Simulation summary

Task: estimate the drift-diffusion with HSE06 capture coefficients and PBE+U band edges corrected to HSE06 result for Ca in 250 nm of Ga21In15N36, doped to 3e16 cm⁻³.
Answer: Voc 1.49 V